Crystal & Space group & System & Method & Remark & Orientationally averaged effective hole mass (harmonic average) [m₀] \\
\hline
cubic BiHgSrNa & F-43m, No. 216 & - & PBEsol+D3(BJ) & doubtful & 0.247 \\
orthorhombic aluminum tetraoxycarbide & Cmc21, No. 36 & under uniaxial strain of +1.5% in the [001] direction, other dimensions fixed & LDA & doubtful & 5.565 \\
CsHF2 & P63/mmc & - & r²SCAN & doubtful & 4.724 \\
orthorhombic GaInSrO4 & Imma, No. 74 & constrained to the BaInGaO4 lattice & r²SCAN & doubtful & 3.136 \\